Computed values

Nb3AlC2 in P63/mmc was studied in DFT-r2SCAN, where its mean Bader charge (Nb) equals 1.29 e, its mean Bader charge (Al) equals -0.23 e and its mean Bader charge (C) equals -1.82 e.
MoCl2 in Cmce was studied in r2SCAN+U+rVV10, where its mean Bader charge (Mo) equals 1.13 e and its mean Bader charge (Cl) equals -0.56 e.
Within DFT-r2SCAN, VCoNi2 in P4/mmm is found to have a mean Bader charge (V) of 1.13 e, a mean Bader charge (Co) of -0.30 e and a mean Bader charge (Ni) of -0.41 e.
Mo6GaAl in Pm-3 was studied in DFT-r2SCAN, where its mean Bader charge (Mo) equals -0.14 e, its mean Bader charge (Ga) equals -0.30 e and its mean Bader charge (Al) equals 1.13 e.
Sr2PtGa in R3m was studied in r2SCAN+rVV10, where its mean Bader charge (Sr) equals 0.99 e, its mean Bader charge (Pt) equals -1.80 e and its mean Bader charge (Ga) equals -0.18 e.
CaPtP in Pmc2_1 was studied in DFT-r2SCAN, where its mean Bader charge (Ca) equals 1.45 e, its mean Bader charge (Pt) equals -0.79 e and its mean Bader charge (P) equals -0.66 e.
TiCl3 in P-1 was studied in r2SCAN+U+rVV10, where its mean Bader charge (Ti) equals 1.92 e and its mean Bader charge (Cl) equals -0.64 e.
Within r2SCAN+rVV10, Y6BiAs2Se3 in C2/m is found to have a mean Bader charge (Y) of 1.74 e, a mean Bader charge (Bi) of -1.71 e, a mean Bader charge (As) of -2.01 e and a mean Bader charge (Se) of -1.57 e.